Computed values

compound; case; theory; remark; Bader charge of the In atom [e]; total Bader charge of the ligands [e]; outward displacement of the In atom [Å]; length of the In atom's shortest bond to the surface [Å]; number of the In atom's remaining bonds to the surface
F-covered bixbyite In₂O₃(111) with 3.4 F atoms per nm²; top In atom (originally bonded to 3 O and 3 F) carrying 1 THF, surface unit cell of 1.78 nm²; r2SCAN+rVV10; a state may be metastable; 2.03; 0.09; 0.25; 2.14; 6
InF3(01-12); top In atom (originally bonded to 6 F) carrying 2 N2H4, 1.17 nm² cell; r2SCAN+rVV10; a state may be metastable; 2.08; 0.54; 1.33; 2.11; 3